DFT results

1. Sc3In3Al2N8 (P3m1), neutral Sc vacancy, 32-atom cell, from the pure elements: r²SCAN formation energy 9.6 eV
2. Ti5TaIn4 (P4/mmm), C_i^0 defect, 40-atom supercell, elemental reference states: r²SCAN formation energy -2.3 eV
3. HfPt8 (I4/mmm), neutral Pt vacancy (next to 1 Hf and 11 Pt), 27-atom cell, Pt-rich: r2SCAN-L (remark: doubtful: it includes the strain energy of another functional's geometry) formation energy 1.2 eV
4. LaNi4Cu (P-6m2), neutral La interstitial, 36-atom cell, from the pure elements: r2SCAN+rVV10 (remark: doubtful: it includes the strain energy of another functional's geometry) formation energy 3.4 eV
5. Cs2TaBr6 (Fm-3m), Ta_i^0 defect, 36-atom supercell, elemental reference states: PBEsol formation energy 3.3 eV
6. Ti5Cu3Al2 (P3m1), neutral Al-on-Cu antisite (site 3 of 3), 40-atom cell, from the pure elements: r²SCAN formation energy -0.2 eV
7. NbMoCr4 (F-43m), neutral Cr vacancy, 24-atom cell, from the pure elements: PET-OMat-S (machine-learned potential) formation energy 2.1 eV
8. WRuGe2 (Fm-3m), neutral Ru vacancy, 32-atom cell, from the pure elements: HSE06 (remark: doubtful: it includes the strain energy of another functional's geometry) formation energy 1.2 eV
9. La2H5 (I41/amd), neutral O interstitial, 28-atom cell, H-rich: SevenNet-l3i5 (machine-learned potential) formation energy -5.0 eV
10. ScAl2N3 (P3m1), V_N^0 defect (site 4 of 6), 48-atom supercell, elemental reference states: HSE06 (remark: doubtful: it includes the strain energy of another functional's geometry) formation energy 5.1 eV
11. In2GaAl3N6 (Pm), V_In^0 defect (site 2 of 2), 24-atom supercell, elemental reference states: HSE06 (remark: doubtful: it includes the strain energy of another functional's geometry) formation energy 5.9 eV
12. KLa2TaO6 (C2/m), V_K^0 defect, 40-atom supercell, elemental reference states: HSE06 (remark: doubtful: it includes the strain energy of another functional's geometry) formation energy 4.5 eV
13. Mg5Au4Ge (P4/mmm), V_Mg^0 defect (site 3 of 3), 40-atom supercell, elemental reference states: PBEsol formation energy 1.3 eV
14. MgCd6Se6Te (R3m), Mg_Cd^0 defect (site 5 of 6), 42-atom supercell, elemental reference states: SCAN (remark: doubtful: it includes the strain energy of another functional's geometry) formation energy -1.5 eV
15. Hf4CuZn3 (P4/mmm), neutral Zn vacancy (site 2 of 2), 32-atom cell, from the pure elements: PBEsol formation energy 1.8 eV
16. Ta8Pt (I4/mmm), H_i^0 defect, supercell of 27 atoms, under tantalum-rich conditions: PBEsol formation energy -0.4 eV
17. Ti3GeN (Cmcm), V_N^0 defect, 30-atom supercell, elemental reference states: r2SCAN+D3(BJ) formation energy 4.8 eV
18. La4AgAl (P4/mmm), V_La^0 defect (next to 1 Ag, 4 Al and 9 La), 24-atom supercell, elemental reference states: HSE06 (remark: doubtful: it includes the strain energy of another functional's geometry) formation energy 0.5 eV
19. Ge8SSe3Te4 (Pm), neutral Te vacancy (site 1 of 4), 32-atom cell, from the pure elements: OFR2 (remark: doubtful: it includes the strain energy of another functional's geometry) formation energy 1.9 eV
20. Ba2CuN2 (I4/mmm), O_i^0 defect, 25-atom supercell, elemental reference states: r²SCAN formation energy -1.7 eV
21. InGa2N2As (P3m1), V_Ga^0 defect (next to 1 N), 24-atom supercell, elemental reference states: optB88-vdW (remark: doubtful: it includes the strain energy of another functional's geometry) formation energy 1.0 eV
22. BaOsCoO6 (P312), neutral Co interstitial, 27-atom cell, from the pure elements: HSE06 (remark: doubtful: it includes the strain energy of another functional's geometry) formation energy -2.4 eV
23. Ti6NO2 (P-31m), neutral B interstitial, 27-atom cell, from the pure elements: SCAN+rVV10 (remark: doubtful: it includes the strain energy of another functional's geometry) formation energy -0.5 eV
24. GaAl2N3 (I-4m2), neutral N vacancy (next to 2 Al and 2 Ga), 54-atom cell, from the pure elements: PBEsol formation energy 4.7 eV
25. Zr3InC (C2/m), V_Zr^0 defect (15-fold site), 30-atom supercell, elemental reference states: PET-OMAD-S (machine-learned potential) formation energy 4.1 eV
26. CaZrN2 (R-3m), neutral H interstitial, 28-atom cell, from the pure elements: LDA (remark: doubtful: it includes the strain energy of another functional's geometry) formation energy 0.2 eV
27. Ca2PtAl3 (P6_3/mmc), V_Al^0 defect, 36-atom supercell, elemental reference states: r²SCAN formation energy 1.7 eV
28. MnFe3Ni4 (P2/m), V_Ni^0 defect (next to 4 Fe, 4 Mn and 4 Ni), 32-atom supercell, elemental reference states: vdW-DF-cx (remark: doubtful: it includes the strain energy of another functional's geometry) formation energy 2.2 eV
29. Cs2Na3LiAs2 (Pm), V_Li^0 defect, 32-atom supercell, elemental reference states: PBEsol formation energy 1.1 eV
30. Ca2Pt4CuSi3 (P-4m2), neutral Cu-on-Si antisite (4-fold site), 30-atom cell, from the pure elements: HSE06 (remark: doubtful: it includes the strain energy of another functional's geometry) formation energy 0.9 eV
31. Rh4Cu5 (I4/mmm), neutral N interstitial, 27-atom cell, Rh-rich: r²SCAN formation energy 1.1 eV
32. In4S3Se3 (Cm), neutral In vacancy (site 3 of 4), 30-atom cell, from the pure elements: r2SCAN+D4 (remark: doubtful: it includes the strain energy of another functional's geometry) formation energy 4.5 eV